DFT results

compound & space group & method & E_form [eV/atom] \\
\hline
tetragonal Ba3LaAu4 & P4/mmm & PET-OMat-S (machine-learned potential) & -0.7 \\
monoclinic Ca2CdO3 & C2/m & r2SCAN & -2.6 \\
tetragonal CrNi6Ge & P4/mmm & MACE-MPA-0 (machine-learned potential) & -0.1 \\
orthorhombic W4Cr3ReSn4 & Amm2 & r2SCAN+rVV10 & 0.2 \\
rhombohedral Cd4SnTe5 & R-3m & r2SCAN & -0.4 \\
monoclinic HfPtO4 & C2/m & r2SCAN+D3(BJ) & -2.0 \\
tetragonal Ti4VN4 & I4/m & r2SCAN+rVV10 & -1.8 \\
monoclinic TiSnPtS6 & Cm & r2SCAN+rVV10 & -0.9 \\